Simulation summary

BaNiO3-type BaTiS3 by DFT (r2SCAN) → lattice constant a 6.777 Å, lattice constant c 5.845 Å, density 4.019 g/cm³, mean distance to the nearest neighbour 2.619 Å [experiment: a = 6.743, c = 5.832 Å (2H-BaNiO3 type)]
zirconium hafnium oxide (Zr3HfO8) (Amm2), -2% strain applied along the [100] axis by DFT-PBE → lattice constant a 3.543 Å, lattice constant b 7.317 Å, lattice constant c 10.56 Å, density 7.039 g/cm³, mean distance to the nearest neighbour 2.066 Å, shortest distance from Zr to its first shell of neighbours 2.059 Å